DFT results

Formula & Space group & Method & Result \\
\hline
Y₄AsSe₃ & No. 65 & r²SCAN & electrons per atom (filled shells, Y 4d) 2.1; electrons per atom (filled shells, As 4s) 1.5; band centre from the Fermi level (filled shells, As 4s) -11.77 eV; electrons per atom (filled shells, As 4p) 3.9; band centre from the Fermi level (filled shells, As 4p) -3.62 eV; electrons per atom (filled shells, Se 4p) 4.6 \\
C₁₆H₁₂N₂S & No. 2 & r²SCAN+rVV10 & electrons per atom (filled shells, C 2p) 2.8; band centre from the valence band top (filled shells, C 2p) -4.98 eV; electrons per atom (filled shells, H 1s) 0.7; band centre from the valence band top (filled shells, H 1s) -5.63 eV; electrons per atom (filled shells, N 2p) 3.5; band centre from the valence band top (filled shells, N 2p) -3.80 eV \\
Na2LiIBr6 & P1 & r²SCAN+rVV10 & electrons per atom (filled shells, I 5p) 4.2; electrons per atom (filled shells, Br 4p) 5.5; band centre from the valence band top (filled shells, Br 4p) -1.60 eV \\
MnCrSbF₆ & No. 15 & r²SCAN+U & electrons per atom (filled shells, Mn 3d) 5.1; band centre from the valence band top (filled shells, Mn 3d) -3.39 eV; electrons per atom (filled shells, Cr 3d) 4.3; band centre from the valence band top (filled shells, Cr 3d) -1.49 eV; electrons per atom (filled shells, Sb 5s) 1.9; band centre from the valence band top (filled shells, Sb 5s) -7.87 eV \\